Computed values

the reaction SiCl2I* → SiClI* + Cl* on Si-terminated Mo3Si(110) / RPBE//rev-vdW-DF2 / activation energy from the adsorbed reactant 0.37 eV
a-InGaZnO4 (cooling rate 3 K/ps), In atom (bonded to 5 O; to 6 O without the defect; 2.27 Å from the defect) at an O vacancy (charge +2; the missing O was bonded to 3 In; nearest metals In at 2.3 Å, In at 2.6 Å, In at 2.7 Å, Ga at 2.8 Å and Ga at 3.1 Å) / r²SCAN (remark: not checked against measurements; a learned potential made the glass; without the cell's charged background, about 0.2 eV higher per unit of positive charge; with the core hole its sign may differ) / In 1s binding energy shift without final-state effects, relative to the In average in the defect-free film 0.25 eV / ΔEB(In 1s, initial state) with respect to the same site in the defect-free cell 0.74 eV
Cu interstitial in amorphous SiBCN with an H content of 8%, charge state +2, EF at midgap, averaged over the lowest-energy site of each cell / r²SCAN+rVV10 on r²SCAN geometries (remark: not checked against measurements; the glass is a bond-switching model; the guest binds to a flaw of the glass in some cells; an electronic state is unsure; the glass settled further in some cells) / heat of solution relative to bulk Cu 1.64 eV / solution energy relative to a free Cu atom -2.50 eV
dehydrated amorphous SiO2 with strained, exposed Si sites and 1.4 free OH/nm², C atom (bonded to H, 2 C and Hf; one of 5 alike) of intact adsorbed HfCp(NMe2)3, at a coverage of 0.69/nm² / HSE06 ΔSCF on r²SCAN+rVV10 geometries (remark: its lab check passed, but had no case like this; one small patch, and a learned potential made the glass; the surface is metastable, as it has a lower form; partly dissociated, with a bond stretched by over 18%) / EB(C 1s) (adsorbate-free surface E_vac = 0, calibrated to one experimental line) 291.10 eV
amorphous HfO2 (6.7 F nm⁻²), reaction Hf(NMe2)2* + F* + Ga(NMe2)3(g) → Hf(NMe2)3* + GaF(NMe2)2(g) at a top Hf atom (originally bonded to 5 F and 1 O), lateral cell area of 1.19 nm² / rev-vdW-DF2//r²SCAN+rVV10 (remark: not checked against measurements; one patch of a glass that a learned potential made; the surface is metastable, as it has a lower form) / energy change on ligand uptake 0.60 eV
Pd2Si (P-62m), randomly placed Si vacancies, 3.2 per 100 lattice sites, or 10% of the Si sites / PBEsol (remark: many defects may have changed form on relaxing) / typical Si–Si nearest-neighbor distance 3.48 Å / typical dNN(Si→Pd) 2.39 Å / typical Pd–Pd nearest-neighbor distance 2.77 Å
single-layer BN stacked on polar single-layer Ga2Se3 with the α-In2Se3 structure, √7×√7 on √3×√3 cells, rotated by 11°, the polar layer strained to fit, the polar layer's dipole towards BN, which lies on its fourfold side / r²SCAN+rVV10 (remark: not checked against measurements) / interlayer BE 14.34 meV Å⁻² / distance from the top atomic plane of the lower layer to the bottom atomic plane of the upper layer 3.490 Å / electrostatic potential difference (top vacuum minus bottom vacuum) 1.372 V / charge transfer in electrons from the polar layer to BN -4.91 ×10¹² cm⁻²
H/Si(111) at a coverage of one H on every top-layer Si atom, etch step (*Si)GeH(OH)2 → *Si(OH) + GeH(OH)(g) (GeH(OH) leaving), periodic slab with a lateral area of 1.15 nm² / HSE06-D3(BJ)//r²SCAN+rVV10 with a CCSD(T) cluster correction (remark: r2SCAN+rVV10 missed its lab check on desorption) / reaction energy (products separated) 1.16 eV
pristine Mo(110), reaction C2H5S* → C2H5* + S* at a full inhibitor layer of ethanethiol (bound by EtSH → C2H5S* + ½ H2; 5.9 per nm²), lateral cell area: 1.54 nm² / RPBE//r²SCAN+rVV10 (remark: r2SCAN+rVV10 missed its lab check on layers' densities and losses; the products may lie far above their lowest places) / reaction energy with products adsorbed 0.74 eV
Rh, V_Rh-mediated W_Rh diffusion, path: the lowest for long-range travel / PBEsol (remark: a rival form or path lies close; this method missed its lab check) / ΔVm (> 0 if the migration barrier rises under compression) 1.9 Å3 / rate of change of the diffusion barrier with equibiaxial tensile strain in the (111) plane, lowest value over orientations -60 meV/% / strain derivative of the migration barrier for biaxial strain in the (111) plane (tensile positive), maximum over orientations -45 meV/% / min. dE_m/dε over orientations (uniaxial stress ∥ [100], tensile ε > 0) -123 meV/% / upper limit over orientations of the slope of hopping barrier versus tensile strain, uniaxial loading along [100] 41 meV/%
polar Pca2₁ phase of HfO2 with 12.5 cat.% Tb and compensating vacancies on 3.12% of O sites, fully relaxed, single Hf28Tb4O62 SQS / HSE06 (remark: not checked against measurements; 4f levels left out) / calculated band gap (counting any defect levels) 5.41 eV
antiparallel bilayer of MoSe2 in AbA BaB stacking, atomic planes listed from the bottom, A/B/C for anions and a/b/c for cations / optB86b-vdW (remark: not checked against measurements; sensitive to the choice of valence shells) / distance from the top atomic plane of the lower layer to the bottom atomic plane of the upper layer 3.175 Å
clean RuAl(110), I atom (bonded to 2 Ru and Al of the surface) of reacted TiI4 (split into I3Ti (on Al and Ru) and I (on Al and Ru)), at a coverage of 1.00/nm² / r²SCAN on r²SCAN+rVV10 geometries (remark: other products may be lower) / Q_Bader of I (ground state) -0.44 e / Bader atomic charge q(I) in the core-hole final state, hole charge counted -0.06 e / extra electrons in the adsorbate's Bader volumes with the core hole relative to the ground state (overestimate of charge transfer) 0.73
gas-phase reaction AlCl2(OiPr) → AlCl2 + OiPr / CCSD(T)//PBE0-D3(BJ) (remark: not checked against measurements) / BDE at 298 K 485.2 kJ/mol
non-crystalline In–Ga–Zn oxide with [In]:[Ga]:[Zn] = 2:2:1, Ga atom (bonded to 4 O; 2.59 Å from the defect) at interstitial H (charge +1; as a hydroxyl; nearest metals Ga at 2.3 Å, Ga at 2.4 Å, Ga at 2.6 Å, Zn at 2.7 Å and In at 2.7 Å) / LAK on r²SCAN geometries (remark: such values missed their lab check; a learned potential made the glass) / ⁷¹Ga QCC (C_Q) -15.0 MHz
NH2/NH-terminated amorphous Si3N4 (4.3 NH2/nm², 4.3 NH/nm²), reaction Ru(tmm)(CO)3 → Ru(tmm)(CO)2* + CO (Ru(tmm)(CO)3 = tricarbonyl(trimethylenemethane)ruthenium) at a full inhibitor layer of benzotriazole (bound by benzotriazole + NH2* → C6H4N3* + NH3; 3.4 per nm²), less one molecule per cell,, lateral cell area: 1.16 nm² / ωB97M-V//r²SCAN+rVV10 (remark: not checked against measurements; an unconfirmed saddle; its edge-sharing tetrahedra may be unusually reactive; one patch of a glass that a learned potential made; the slab has a lower form) / ETS relative to the separated reactants 0.83 eV / Ea from the adsorbed state 1.65 eV / inhibitor-induced shift in transition-state energy (inhibited minus uninhibited surface, each at its best site) -0.02 eV
EI fragmentation In(OH)3 + e⁻ → [OH]⁺ + In(OH)2 + 2e⁻ (gas phase) / CCSD(T)//ωB97X-D3(BJ) (remark: not checked against measurements) / thermochemical reaction threshold ΔE(0 K) 16.54 eV
interstitial molecular O2 in amorphous indium gallium oxide (In:Ga = 1:2), site next to a void, relaxing at q = 0 to triplet O2 with no O–metal bonds / r²SCAN (remark: a learned potential made the glass; not checked against measurements, and a related check on crystals missed; one site in one model; includes a lasting rearrangement of the glass) / effective correlation energy U_eff 0.00 eV
[Fe(NH2O)(H2O)5]2+ cation in aqueous media, octahedral, sextet, ligand bound by 1 O on N; ligand, in any protonation state: hydroxylamine / B3LYP-D4/C-PCM with 12 explicit outer waters (remark: a ligand is largely a radical, so the oxidation state is only formal) / mean bond length from Fe to the ligand's O on N 2.126 Å / mean Fe–O(water) bond distance 2.155 Å / number of solute–outer water hydrogen bonds with the solute as donor 10 / number of hydrogen bonds accepted from outer-sphere water molecules 4
dissociative electron attachment to gas-phase TeCl3 yielding TeCl2⁻ + Cl / PBE0-D3(BJ)//ωB97X-D3(BJ) (remark: not checked against measurements) / thermochemical reaction threshold ΔE(0 K) -0.95 eV
a-Al2O3 on bixbyite-type In2O3(001), O atom (bonded to 1 H at 0.96 Å and 2 Al at 1.81 to 1.87 Å; bonded to the added H; 3.6 Å into the amorphous Al2O3 from the interface) at interstitial H (charge +1; 4.2 Å into the amorphous Al2O3 from the interface) in a stack / HSE06 ΔSCF (remark: atoms' shifts narrowly missed their lab check; one small model of the interface; includes a wider rearrangement of the stack) / XPS binding-energy shift of O 1s from the same atom's defect-free value 2.46 eV
oxygen vacancy with incorporated fluorine near the interface between amorphous HfO2 and the amorphous InGaZnO4 beneath it, depth in a-InGaZnO4 = 1.0 Å, relative to interface 1 / TASK (remark: one site in one model; a metastable level in HSE06; the glass itself may hold the carrier; includes a wider rearrangement of the stack; the same calculation in HSE06 missed its lab check) / (0/-1) charge transition level above the VBM of amorphous InGaZnO4 2.07 eV
HfSiO4 in non-crystalline form, one Kr atom, most stable site in a single supercell, center 3.24 Å from the nearest unperturbed host atom, shortest guest–host distance d(Kr–O) = 3.31 Å, static / r²SCAN+rVV10 (remark: a learned potential made the glass) / Bader charge on Kr 0.01 e / largest atomic displacement u_max (glass atoms only) 0.07 Å / strain energy E_strain of the host glass 0.02 eV
amorphous In-Ga-Zn oxide (In:Ga:Zn = 4:2:3), In atom (with a share of the trapped electrons; neighbours O at 2.17, 2.21 and 2.27 Å; nearest metal In at 2.89 Å; 3.73 Å from the defect) at interstitial H (charge -1; as a hydroxyl; nearest metals Zn at 2.4 Å, Zn at 2.4 Å, Ga at 2.5 Å, Zn at 2.6 Å and Ga at 2.8 Å) / r²SCAN (remark: not checked against measurements; a learned potential made the glass; it may ionize in a larger cell; metals trap two of the electrons, and in HSE06 such forms are almost never as stable as charge +1; without the cell's charged background, about 0.2 eV higher per unit of positive charge; with the core hole its sign may differ) / In 1s binding energy shift without final-state effects, relative to the In average in the defect-free film 0.56 eV / ΔEB(In 1s, initial state) with respect to the same site in the defect-free cell 0.01 eV
gaseous W(O)H⁻, triplet, anion of: hydridooxotungsten / B2GP-PLYP-D3(BJ)//ωB97X-D3(BJ) (remark: spin-contaminated) / electronic energy difference E(quintet) − E(triplet) 0.35 eV
•C≡Si_3 centre near the polar-face 4H-SiC/SiO2 interface, 0.8 Å into the 4H-SiC from interface 2, the C face, (000-1), of 4H-SiC against SiO2, total charge -1, reaction: C-H + H in a bond of the channel → bare C + H2 / r²SCAN + transition-state theory with a kT/h prefactor (remark: one path at one site in one model; the bonds that change differ from those named; an end point may not be fully relaxed; a higher saddle may be missing; more than one step, with one saddle converged; the reactants have a lower arrangement; the same calculation in HSE06 missed its lab check) / log10(kf/s⁻¹) with zero-point energy correction at 125 °C 5.8 / log10(kf/s⁻¹) with zero-point energy correction at 400 °C 9.0
TiCl4 + Si2Cl6 → Ti(SiCl3)Cl3 + SiCl4 (silylation, gas phase) / transition-state theory with Eckart tunneling on ωB97M-V//ωB97X-D3(BJ) (remark: not checked against measurements) / base-10 logarithm of the limiting high-pressure rate constant k∞ in cm³ molecule⁻¹ s⁻¹ at 100 °C -46.7 / base-10 logarithm of the limiting high-pressure rate constant k∞ in cm³ molecule⁻¹ s⁻¹ at 200 °C -40.1 / base-10 logarithm of the limiting high-pressure rate constant k∞ in cm³ molecule⁻¹ s⁻¹ at 300 °C -35.7 / base-10 logarithm of the limiting high-pressure rate constant k∞ in cm³ molecule⁻¹ s⁻¹ at 400 °C -32.6
gas-phase abstraction from AlH(CH3)2 by atomic hydrogen to form Al(CH3)2 and H2 / transition-state theory with Eckart tunneling on PBE0-D3(BJ)//ωB97X-D3(BJ) (remark: in ωB97M-V at 300 °C it's limited by collisions, so only an upper bound; overstated, as the saddle lies below the reactants) / base-10 logarithm of the limiting high-pressure rate constant k∞ in cm³ molecule⁻¹ s⁻¹ at 100 °C -8.7 / base-10 logarithm of the limiting high-pressure rate constant k∞ in cm³ molecule⁻¹ s⁻¹ at 200 °C -8.6 / base-10 logarithm of the limiting high-pressure rate constant k∞ in cm³ molecule⁻¹ s⁻¹ at 300 °C -8.6 / base-10 logarithm of the limiting high-pressure rate constant k∞ in cm³ molecule⁻¹ s⁻¹ at 400 °C -8.6
β-Ga2O3 (space group C2/m) doped with 6.3×10²⁰ cm⁻³ Zr substituting for 1.67% of the Ga, periodically repeated neutral dopants, site with 6 O neighbors, r2SCAN lattice constants of the pristine host, no SOC / TASK on r²SCAN geometries (remark: the same calculation in HSE06 missed its lab check) / electron optical effective mass along a from the rigid bands of the pristine host at equal carrier density 0.421 m0 / electron optical effective mass along b from the rigid bands of the pristine host at equal carrier density 0.403 m0 / electron optical effective mass perpendicular to both a and b from the rigid bands of the pristine host at equal carrier density 0.396 m0
Br-atom loss on electron ionization of gaseous PtBr2 (products: PtBr⁺ + Br + 2 e⁻) / PBE0-D3(BJ)//ωB97X-D3(BJ) (remark: not checked against measurements) / thermochemical reaction threshold ΔE(0 K) 12.44 eV
AlN, Fe_i defect, q = +1, 3 unpaired e⁻, directional avg., excl. free-carrier scattering / HSE06 (partly with r²SCAN force constants) + T-matrix and Boltzmann transport (remark: the same calculation in r2SCAN missed its lab check on dopants that give free carriers; the defect's scattering is probably a little low; leaves out scattering by the defect's spin or reorientation) / number density of defects degrading the 300 K lattice thermal conductivity by 10% 5e+18 cm⁻³ / number density of defects degrading the 300 K lattice thermal conductivity by 50% 7.3e+19 cm⁻³
glassy ZrB2, NM calculation / r²SCAN (remark: not checked against measurements; a learned potential made the glass; rough, from one cell) / bulk modulus 190 GPa